{"compound": "CuIn5Te8", "space_group": "C2", "system": "gap: HSE06, wavelength: 589, thickness: 500", "method": "r2SCAN with independent particles and HSE06's gap, where absorption reaches 1 per μm", "remark": "0.56 eV above the gap", "absorption onset (α = 1 μm⁻¹) [eV]": 1.53}
{"compound": "Cu2Al2Se3S", "space_group": "C2", "system": "gap: own, wavelength: 589, thickness: 500", "method": "r2SCAN with independent particles and B3LYP's gap, where absorption reaches 1 per μm", "absorption onset (α = 1 μm⁻¹) [eV]": 2.79}
{"compound": "Sr3GaN3", "space_group": "P63/m", "system": "gap: HSE06, wavelength: 589, thickness: 500", "method": "r2SCAN with independent particles and HSE06's gap, where absorption reaches 1 per μm", "remark": "by direct transitions alone, 0.32 eV above the indirect gap", "absorption onset (α = 1 μm⁻¹) [eV]": 1.77}
{"compound": "BaSi4O9", "space_group": "P-6c2", "system": "gap: G0W0, wavelength: 193, thickness: 500", "method": "r2SCAN with independent particles and G0W0's gap, where absorption reaches 1 per μm", "remark": "by direct transitions alone, 1.42 eV above the indirect gap", "absorption onset (α = 1 μm⁻¹) [eV]": 9.07}
{"compound": "Pr3Re2O9", "space_group": "P-1", "system": "gap: HSE06, wavelength: 589, thickness: 500", "method": "r2SCAN with independent particles and HSE06's gap, where absorption reaches 1 per μm", "remark": "by direct transitions alone, 0.11 eV above the indirect gap", "absorption onset (α = 1 μm⁻¹) [eV]": 1.25}
{"compound": "MgMo2O4", "space_group": "Fd-3m", "system": "gap: HSE06, wavelength: 589, thickness: 500", "method": "r2SCAN+U with independent particles and HSE06's gap, where absorption reaches 1 per μm", "absorption onset (α = 1 μm⁻¹) [eV]": 3.00}
{"compound": "manganese metagermanate ilmenite", "system": "gap: HSE06, wavelength: 589, thickness: 500", "method": "r2SCAN with independent particles and HSE06's gap, where absorption reaches 1 per μm", "remark": "by direct transitions alone, 0.57 eV above the indirect gap", "absorption onset (α = 1 μm⁻¹) [eV]": 4.12}
{"compound": "double perovskite Ba2MnWO6", "space_group": "Fm-3m", "system": "gap: HSE06, wavelength: 589, thickness: 500", "method": "r2SCAN+U with independent particles and HSE06's gap, where absorption reaches 1 per μm", "absorption onset (α = 1 μm⁻¹) [eV]": 3.46}
{"compound": "BiZn2FeTi2(PO4)6", "space_group": "R3", "system": "gap: own, wavelength: 589, thickness: 500", "method": "r2SCAN+U with independent particles and r2SCAN+U's gap, where absorption reaches 1 per μm", "remark": "by direct transitions alone, 0.07 eV above the indirect gap", "absorption onset (α = 1 μm⁻¹) [eV]": 2.29}
{"compound": "NaMnVO4", "space_group": "Pnma", "system": "gap: HSE06, wavelength: 589, thickness: 500", "method": "r2SCAN+U with independent particles and HSE06's gap, where absorption reaches 1 per μm", "remark": "by direct transitions alone, 0.03 eV above the indirect gap", "absorption onset (α = 1 μm⁻¹) [eV]": 3.60}
{"compound": "manganese thiogallate (MnGa2S4)", "space_group": "I-4", "system": "gap: HSE06, wavelength: 589, thickness: 500", "method": "r2SCAN with independent particles and HSE06's gap, where absorption reaches 1 per μm", "absorption onset (α = 1 μm⁻¹) [eV]": 3.57}
{"compound": "Cs2BaP2O7", "space_group": "P21/c", "system": "gap: G0W0, wavelength: 589, thickness: 500", "method": "r2SCAN+rVV10 with independent particles and G0W0's gap, where absorption reaches 1 per μm", "remark": "0.80 eV above the gap", "absorption onset (α = 1 μm⁻¹) [eV]": 8.78}
{"compound": "K2SnP2", "space_group": "Ibam", "system": "gap: HSE06, wavelength: 589, thickness: 500", "method": "r2SCAN+rVV10 with independent particles and HSE06's gap, where absorption reaches 1 per μm", "remark": "by direct transitions alone, 0.33 eV above the indirect gap", "absorption onset (α = 1 μm⁻¹) [eV]": 2.49}
{"compound": "Ca12Fe8Zr7TiSi4O48", "space_group": "P-1", "system": "gap: own, wavelength: 589, thickness: 500", "method": "r2SCAN+U with independent particles and r2SCAN+U's gap, where absorption reaches 1 per μm", "absorption onset (α = 1 μm⁻¹) [eV]": 3.24}
{"compound": "Mg3SeS2", "space_group": "Cmc21", "system": "gap: HSE06, wavelength: 589, thickness: 500", "method": "r2SCAN with independent particles and HSE06's gap, where absorption reaches 1 per μm", "absorption onset (α = 1 μm⁻¹) [eV]": 4.25}
{"compound": "Ga4V2O9", "space_group": "C2/m", "system": "gap: HSE06, wavelength: 589, thickness: 500", "method": "r2SCAN+U with independent particles and HSE06's gap, where absorption reaches 1 per μm", "absorption onset (α = 1 μm⁻¹) [eV]": 3.32}